{"compound": "the reaction CHC(CF3)O* + O* → CC(CF3)O* + OH* on Ir(100)", "method": "r²SCAN+rVV10//rev-vdW-DF2", "remark": "the same calculation in rev-vdW-DF2 missed its lab check", "reaction barrier referenced to the separately adsorbed reactants [eV]": 0.71}
{"compound": "first transition state in the aqueous cleavage of the Si-C bond of Si(OH)3-CH3 (a cluster model of a low-k organosilicate) by acid hydrolysis with H3O⁺", "system": "6 further explicit waters, etchant at 1 mol/L, dissociative path; at this point: Si-C breaks and H transfer", "method": "B3LYP-D4/C-PCM", "d(Si–C) for the bond to the leaving group [angstrom]": 2.006, "absolute value of the imaginary frequency [1/cm]": 607}
{"compound": "amorphous In-Ga-O with In:Ga = 1:2", "system": "O atom (bonded to 1 In and 2 Ga; 2.92 Å from the defect) at an O vacancy holding two H (charge 0; as two H on metals; the missing O was bonded to 1 In and 2 Ga; nearest metals Ga at 2.0 Å, Ga at 2.2 Å, In at 2.3 Å, Ga at 2.8 Å and Ga at 3.5 Å)", "method": "DFT (r2SCAN)", "remark": "such values missed their lab check; a learned potential made the glass", "¹⁷O quadrupole coupling constant (C_Q) [MHz]": 5.52, "η (EFG)": 0.02}
{"compound": "surface reaction Si2Cl6* → SiCl2SiCl3* + Cl* on silicon-terminated CoSi2(111) precovered with 1.3 iPr-amd/nm²", "system": "1.49 nm² cell, iPr-amd: N,N'-diisopropylacetamidinate", "method": "harmonic transition-state theory on rev-vdW-DF2", "remark": "this method missed its lab check on clean surfaces' barriers; may be too fast, as any rise to the separated fragments isn't counted", "base-10 logarithm of the forward reaction rate constant in s⁻¹ at 200 °C": 5.8, "base-10 logarithm of the forward reaction rate constant in s⁻¹ at 300 °C": 7.0, "base-10 logarithm of the forward reaction rate constant in s⁻¹ at 400 °C": 7.7, "log10 of the probability of reaction per impinging gas molecule at 300 °C, provided the layer does not block it": -5.9}
{"compound": "TaN", "space_group": "Fm-3m", "system": "free-standing 0.22 nm thick (100) film, 1 atomic layer, 300 K, current along [001]", "method": "DFT (r2SCAN)", "remark": "not checked against measurements; magnetic here, unlike the bulk, perhaps spuriously", "Sharvin conductance per unit width with E_F shifted by -0.2 eV [G₀/nm]": 3.88, "Sharvin conductance per unit width with E_F shifted by -0.1 eV [G₀/nm]": 4.30, "Sharvin conductance per unit width with E_F shifted by +0.1 eV [G₀/nm]": 4.98, "Sharvin conductance per unit width with E_F shifted by +0.2 eV [G₀/nm]": 5.29}
{"compound": "Ge4SeS3", "space_group": "P-1", "system": "Re on the Ge site (ReGe), an ordered alloy, on the 2i site with 2 S + 1 Se neighbours at a mean 2.48 Å", "method": "DD-RSH-CAM", "highest stable defect charge state [e]": 1, "lower limit of the stable charge states [e]": -1}
{"compound": "clean TiO2 anatase (101)", "system": "ordered monolayer of the alcohol C10H5F17O (R-OH → RO* + H*, R = 1H,1H,2H,2H-perfluorodecyl, H* on a surface anion), 3.45 molecules per nm², 2 per cell", "method": "rev-vdW-DF2", "remark": "this kind of calculation missed its lab check; such changes were mostly too negative; protons moved, so the layer isn't quite the equation's product", "ΔWF upon coating (vacuum-level offset, band bending not included) [eV]": -0.83}
{"compound": "ZnSe", "system": "Sc on the Zn site (ScZn), charge +1", "method": "DFT (r2SCAN)", "remark": "such values missed their lab check, which had only other elements", "initial-state Se 3d core-level binding-energy shift relative to the perfect crystal, averaged over 4 atoms 2.6 Å from the defect center [eV]": 0.41, "initial-state Zn 2p core-level binding-energy shift relative to the perfect crystal, averaged over 12 atoms 4.1 Å from the defect center [eV]": 0.40}